We ran r2SCAN+SOC on the (10-10) HfNb2C3 surface (#164) (8.3 Å thin film) and found that its surface energy is 3.7 J/m².
When a (11-20) film of LaIrZn (about 11 Å thick) is calculated with optB88-vdW, the work function is 3.0 eV.
We ran r2SCAN meta-GGA on the (11-20) TiV2NiSi2 surface (#166) (7.4 Å thin film) and found that its density of states within about 0.2 eV of the Fermi level is 0.875 states/eV per atom.
We ran DFT (PBEsol) on the (100) ordered InP0.2As0.8 surface (#44) (8.5 Å thin film) and found that its ionization energy is 5.0 eV.
When TiNb2Co4Ag (#12) is calculated with PET-OMat-S (machine-learned potential), the energy of mixing from Ti3Co4Ag and Nb3Co4Ag in the R-3m structure is -14.15 meV/atom.
When Pd5AuCu2 (#139) is calculated with r2SCAN meta-GGA, the lattice constant a is 5.446 Å and the lattice constant c is 7.804 Å.
When TaWSe3Te (#156) is calculated with r2SCAN+rVV10, the lattice constant a is 3.432 Å and the lattice constant c is 26.58 Å.
We ran vdW-DF-cx on a neutral Pd vacancy (Vac(Pd)) (site 3 of 5) in VPd14Ga (#123) (32 atoms per supercell, pure elements as reference) (remark: doubtful: it includes the strain energy of another functional's geometry) and found that its formation energy is 2.0 eV.
We ran r2SCAN+D3(BJ) on an isolated sheet of Bi2S2Te (#166) (thickness of 3 layers) and found that its electron affinity is 4.9 eV.
We ran MACE-MPA-0 (machine-learned potential) on Pt-site Au (Au(Pt)) (6-fold site) in PuPt5 (#216) (site fraction 1/20) (remark: not the ground state) and found that its substitution energy is 0.5 eV.
When the (100) BaPtSi3 surface (#107) (11.0 Å thin film) is calculated with r2SCAN+SOC, the work function is 3.6 eV.
When Rh-site Cu (Cu(Rh)) (next to 4 Ir and 8 Rh) in IrRh6Zn (#123) (site fraction 1/24) is calculated with r2SCAN+SOC, the density of states within about 0.4 eV of the Fermi level is 0.960 states/eV per atom.
When a neutral O vacancy (V(O)) (site 2 of 4) in FeAsO4 (#2) (36 atoms per supercell, pure elements as reference) is calculated with r2SCAN meta-GGA, the formation energy is 2.6 eV.
When a neutral In-on-Sn antisite in In9Sn2Bi (P4/mmm) (24-atom cell, from the pure elements) is calculated with PET-OMat-S (machine-learned potential) (remark: doubtful: it relaxed to a cell whose proportions differ from the given one's by over 8%), the formation energy is -0.1 eV.
We ran r2SCAN meta-GGA on the (100) CdHgSSe surface (#31) (8.5 Å thin film) and found that its calculated band gap is 1.6 eV.
We ran DFT (PBEsol) on a neutral Ga vacancy (V(Ga)) in BaPd3Ga2 (#191) (36 atoms per supercell, pure elements as reference) and found that its formation energy is 1.9 eV.